When the reaction Ga(C2H5)2* → GaC2H5* + H* + C2H4(g) (β-hydride elimination; the group's β H atom goes to a surface Ge atom that is three or more bonds from its site) at the two atoms of one dimer (Ge-Ga(C2H5)2 and Ge-H) on otherwise clean Ge(001)-(2×1) surface (surface supercell of 2.56 nm²) is calculated with HSE06-D3(BJ)//r2SCAN+rVV10 (remark: not checked against measurements; the surface rearranged as it relaxed), the activation barrier is 1.06 eV and the reverse barrier (from the adsorbed products) is 0.72 eV.

When the reaction O-H* + GeCl4 + pyridine → O-GeCl3* + pyridine·HCl (first ligand exchange) on α-cristobalite SiO2(101) with 4.9 single silanols per nm² (1.63 nm² cell) is calculated with HSE06-D3(BJ)//r2SCAN+rVV10 (remark: r2SCAN+rVV10 missed its lab check on barriers), the activation barrier (from the adsorbed state) is 0.51 eV, the transition-state energy (relative to the separated reactants) is -0.96 eV, the reverse barrier (from an intermediate) is 0.88 eV and the overall barrier (largest rise from any state to a later one, desorption included) is 1.42 eV.

When the reaction Si(SiH3)4(g) + H* → Si(SiH3)3* + SiH4(g) (exchange with a surface group; the two bonds swap partners) at a surface Si atom on H-covered Si(111) (1.15 nm² cell) is calculated with r2SCAN+rVV10 (remark: not checked against measurements), the activation barrier (from the adsorbed state) is 2.77 eV, the transition-state energy (relative to the separated reactants) is 2.44 eV, the reverse barrier (from the adsorbed products) is 2.89 eV and the overall barrier (largest rise from any state to a later one, desorption included) is 2.77 eV.

We ran rev-vdW-DF2 on r2SCAN+rVV10 geometries on the reaction Zr-O + NH3 → Zr-NH2 + H-O of one molecule with one Zr-O bond in Zr2Al2O7 (amorphous) (d(Zr–O) = 2.03 Å, site selected for a low-lying TS and product, Zr attacked (7 O neighbours), O leaving (1 Al + 2 Zr, at 104° and 129° to the bond)) (remark: barely checked against measurements; a learned potential made the glass; other bonds change too; probably about 0.2 eV too low, to judge by coupled cluster on molecules; the search is unsure in glasses with a metal; includes the molecule's move from another atom, where it may react more easily; the attacked bond doesn't fully break) and found that its activation barrier (from the molecule's lowest state beside the bond) is 1.40 eV.

When the etch step (*N)2(*NH)SiF + HF(g) → (*N)2SiF2···*NH2 (HF adding across the Si-N back bond (to *NH); biaxially strained by +2%) on β-Si3N4(0001) (NH2: 6.0 nm⁻², NH: 6.0 nm⁻²) (in-plane cell area of 1.56 nm²) is calculated with r2SCAN+rVV10 (remark: this method missed its lab check on barriers; a higher saddle may lie on the way), the activation barrier (from the adsorbed state) is 1.30 eV.

We ran rev-vdW-DF2//r2SCAN+rVV10 on the etch step (*Si)SiF3 + *Ge-F → *Si-*Ge + SiF4(g), where the two that stay were already bonded before the step (SiF4 leaving, with a neighbour's F; once the site has reacted with 2 F2) on (2×1) Si0.5Ge0.5(100) with one fluorine atom chemisorbed on each atom of the surface dimers (Si site with initial bond lengths Si–F 1.56, 1.58, 1.60 Å and Si–Si 2.33 Å, 2.33 Å bond cleaved, 1.22 nm² cell) (remark: r2SCAN+rVV10 missed its lab check on barriers; one random arrangement of the alloy) and found that its activation barrier is 0.88 eV.